First-principles data

compound & space group & system & functional & result \\
\hline
Hg2ZnTe3 & P1 & neutral Zn vacancy (site 2 of 2), 24-atom cell, from the pure elements & GGA-PBEsol & formation enthalpy 1.8 eV \\
rutile-type iridium(IV) oxide & - & (001)-oriented surface, 4.8-Å-thick slab & LDA & density of states within about 0.2 eV of the Fermi energy 1.036 states/eV per atom \\